crystal, system, functional, remark, ΔGPC relative to isolated reactants (T = 25 °C) [kJ/mol]
wet-etch step in which acid hydrolysis with H₃O⁺(aq) breaks the B-O bond of B(OH)F-OSi(OH)₃ (model cluster for borosilicate glass), "plus 3 explicit H2O, etchant conc. 1 M, proceeding associatively", PBE0-D3(BJ)/SMD//B3LYP-D4, "this method missed its lab check; probably too high, as the hydronium must stay beside the bond", 29.7
Si-Si bond cleavage in SiH₂(OH)-SiH₂F (a cluster model of silicon) by OH⁻ in aqueous solution, "plus 3 explicit H2O, etchant conc. 1 M, proceeding associatively", r²SCAN-D4/SMD//B3LYP-D4, this method missed its lab check, -103.6
aqueous-phase scission of the silicon–tin bond in SiH₃-SnH₃ (a molecular model for SiGeSn) by the OH⁻ ion, "plus 3 explicit H2O, etchant conc. 1 M, proceeding associatively", PBE0-D3(BJ)/SMD//B3LYP-D4, this method missed its lab check; a structure keeps a stray imaginary mode, -43.6
"Si(OSiH₃)₃-SiH₃ + HF₂⁻ reaction in water (Si-Si cleavage, cluster model of Si under native SiO_x)", "plus 3 explicit H2O, etchant conc. 1 M, proceeding associatively", LC-ωPBE-D3(BJ)/SMD//B3LYP-D4, this method missed its lab check, -89.5